At the PBEsol on HSE06 geometries level, Pd on Ti's site in rutile TiO2 (P42/mnm) (charge +1, spin 1/2, about C1 symmetry, nucleus: Pd with 6 O at 1.94 to 1.98 Å, part of the defect, 1.94 Å from the atom with the most spin) (remark: a lower, rearranged state exists) shows a net unpaired spin inside the atomic Voronoi polyhedron of 0.129 electrons.
According to r²SCAN on HSE06 geometries, Au at the Hf position in HZO (Pc) (polar orthorhombic phase, Hf and Zr in alternate (001) planes, charge -2, spin 1/2, about C1 symmetry, nucleus: Zr with 7 O at 2.05 to 2.23 Å, 3.44 Å from the atom with the most spin) has a net unpaired spin inside the atomic Voronoi polyhedron of 0.000 electrons.
At the DD-PBE0 on HSE06 geometries level, B at the Al position next to Y at the Al position in aluminum nitride (charge -1, spin 1/2, about Cs symmetry, nucleus: Al with 4 N at 1.88 to 1.92 Å and 1 B at 2.39 Å, 2.39 Å from the atom with the most spin, mean of 2 alike) shows a net unpaired spin inside the atomic Voronoi polyhedron of 0.077 electrons.
At the HSE06 level, In at the Hf position next to an interstitial Li atom in m-hafnium oxide (charge -1, spin 1/2, about C1 symmetry, nucleus: Hf with 7 O at 2.04 to 2.24 Å, 3.6 Å from the atom with the most spin) (remark: this charge is never the stable one) shows a net unpaired spin inside the atomic Voronoi polyhedron of 0.009 electrons and a d-orbital spin population in the atom's PAW sphere of 0.009 electrons.
At the HSE06 level, Si at the In position next to a vacancy on the P sublattice in indium phosphide (charge +1, spin 1/2, about Cs symmetry, nucleus: Si with 3 P at 2.28 Å, part of the defect and with the most spin) shows a net unpaired spin inside the atomic Voronoi polyhedron of 0.522 electrons, a s-projected spin magnetization within the atom's PAW sphere of 0.056 electrons and a p-projected spin magnetization within the atom's PAW sphere of 0.158 electrons.
According to DD-PBE0 on HSE06 geometries, Mg on Zr's site next to Si on Zr's site in monoclinic ZrO2 (P21/c) (charge -1, spin 1/2, about C1 symmetry, nucleus: Si with 4 O at 1.60 to 1.68 Å, part of the defect, 3.28 Å from the atom with the most spin) (remark: this charge is never the stable one) has a net unpaired spin inside the atomic Voronoi polyhedron of -0.001 electrons.
According to PBEsol on HSE06 geometries, an interstitial Mn atom in zinc-blende SiGe (an ordered alloy, charge 0, spin 3/2, about C3v symmetry, nucleus: Si with 4 Ge at 2.38 to 2.43 Å and 1 Mn at 2.53 Å, 2.53 Å from the atom with the most spin) (remark: the ground state is unsure) has a net unpaired spin inside the atomic Voronoi polyhedron of 0.050 electrons.
According to DD-PBE0 on HSE06 geometries, an Au substitutional next to a Sn substitutional in silicon (charge 0, spin 1/2, about Cs symmetry, nucleus: Si with 4 Si at 2.36 to 2.37 Å, 3.82 Å from the atom with the most spin, mean of 2 alike) has a net unpaired spin inside the atomic Voronoi polyhedron of 0.018 electrons.
At the HSE06 level, Mn at the Si position in zinc-blende silicon carbide (3C polytype, charge -2, spin 5/2, about Td symmetry, nucleus: Si with 4 C at 1.82 to 1.90 Å, 3.08 Å from the atom with the most spin, mean of 12 alike) shows a net unpaired spin inside the atomic Voronoi polyhedron of 0.024 electrons, a s-projected spin magnetization within the atom's PAW sphere of 0.003 electrons, a p-projected spin magnetization within the atom's PAW sphere of 0.003 electrons and a d-orbital spin population in the atom's PAW sphere of 0.005 electrons.
At the DD-PBE0 on HSE06 geometries level, Sb at the Y position in cubic yttrium oxide (charge -3, spin 1/2, on the Y site with 6 O at a mean 2.28 Å, about C2 symmetry, nucleus: Y with 6 O at 2.15 to 2.36 Å, 3.67 Å from the atom with the most spin, mean of 2 alike) (remark: this charge is never the stable one) shows a net unpaired spin inside the atomic Voronoi polyhedron of 0.004 electrons.
According to HSE06, Sr at the La position next to a vacancy on the O sublattice in A-type lanthanum oxide (charge 0, spin 1/2, on the O site with 6 La at a mean 2.73 Å, about Cs symmetry, nucleus: La with 6 O at 2.30 to 2.72 Å, with the most spin) has a net unpaired spin inside the atomic Voronoi polyhedron of 0.131 electrons, a s-projected spin magnetization within the atom's PAW sphere of 0.003 electrons, a p-projected spin magnetization within the atom's PAW sphere of 0.010 electrons, a d-orbital spin population in the atom's PAW sphere of 0.016 electrons and a f component of the site's PAW-sphere spin magnetisation of 0.005 electrons.
At the HSE06 level, Tc at the Ga position in gallium phosphide (charge -1, spin 1/2, about C3v symmetry, nucleus: Ga with 4 P at 2.34 to 2.36 Å, 3.79 Å from the atom with the most spin, mean of 3 alike) shows a net unpaired spin inside the atomic Voronoi polyhedron of 0.005 electrons, a s-projected spin magnetization within the atom's PAW sphere of -0.002 electrons, a p-projected spin magnetization within the atom's PAW sphere of -0.004 electrons and a d-orbital spin population in the atom's PAW sphere of 0.004 electrons.
At the r²SCAN on HSE06 geometries level, Al at the Si position next to an interstitial H atom in zircon-type hafnium silicate (charge +1, spin 1/2, about C1 symmetry, nucleus: Si with 4 O at 1.62 to 1.63 Å, 3.43 Å from the atom with the most spin) shows a net unpaired spin inside the atomic Voronoi polyhedron of -0.001 electrons.
At the PBEsol on HSE06 geometries level, an interstitial Ir atom in beta-silicon nitride (charge 0, spin 1/2, about C1 symmetry, nucleus: Ir with 3 N at 2.23 to 2.43 Å and 1 Si at 2.34 Å, part of the defect and with the most spin) shows a net unpaired spin inside the atomic Voronoi polyhedron of 0.731 electrons.
At the r²SCAN on HSE06 geometries level, C on As's site next to a vacancy of As in zinc-blende GaAs (F-43m) (charge -1, spin 1/2, about C1 symmetry, nucleus: Ga with 3 As at 2.48 to 2.49 Å, with the most spin) (remark: this charge is never the stable one) shows a net unpaired spin inside the atomic Voronoi polyhedron of 0.388 electrons.
At the PBEsol on HSE06 geometries level, F at the O position next to F at the O position in theta-alumina (charge -1, spin 1/2, on the O site with 3 Al at a mean 1.83 Å and the O site with 3 Al at a mean 1.79 Å, about C1 symmetry, nucleus: Al with 2 O at 1.83 to 1.87 Å, 1 F at 1.98 Å and 1 Al at 2.46 Å, with the most spin) shows a net unpaired spin inside the atomic Voronoi polyhedron of 0.254 electrons.
According to PBEsol on HSE06 geometries, a vanadium substitutional in germanium (at the measured lattice, charge -1, spin 1, about Td symmetry, nucleus: Ge with 4 Ge at 2.44 to 2.45 Å, 6.19 Å from the atom with the most spin, mean of 12 alike) has a net unpaired spin inside the atomic Voronoi polyhedron of -0.002 electrons.